DFT results

At the MACE-MPA-0+D3(BJ) (machine-learned potential) level, CuAgTlAlS4 (space group I-4, No. 82) shows a cell volume per atom of 21.3 Å3/atom. At the DFT (PBEsol) level, B5P2AsBiSb (space group P1, No. 1) shows a cell volume per atom of 14.5 Å3/atom. According to DFT (PBEsol), CaGa2B2O7 (space group R-3c, No. 167) has a cell volume per atom of 13.7 Å3/atom. According to rev-vdW-DF2, ZnGa2S4 (space group Cm, No. 8) has a cell volume per atom of 20.2 Å3/atom. At the MACE-MPA-0 (machine-learned potential) level, CrRu3Al2 (space group Cmmm, No. 65) shows a cell volume per atom of 13.4 Å3/atom. According to MACE-MPA-0 (machine-learned potential), Ni3Si (space group I4/mmm, No. 139) has a cell volume per atom of 10.8 Å3/atom. According to r2SCAN meta-GGA, Fe3In2Si3 (space group P-1, No. 2) has a cell volume per atom of 13.9 Å3/atom. According to SG4, Ag2Se2S (space group C2/m, No. 12) has a cell volume per atom of 22.4 Å3/atom. At the r2SCAN meta-GGA level, Rb2KCu3AsP (space group R3m) shows a cell volume per atom of 26.0 Å3/atom. At the SG4 level, ScLiHfSe4 (space group Imma, No. 74) shows a cell volume per atom of 23.4 Å3/atom. At the r2SCAN meta-GGA level, La4Au3Cu (space group Pmm2, No. 25) shows a cell volume per atom of 27.1 Å3/atom. At the PBEsol+D4 level, NpS (space group Fm-3m) shows a cell volume per atom of 19.3 Å3/atom.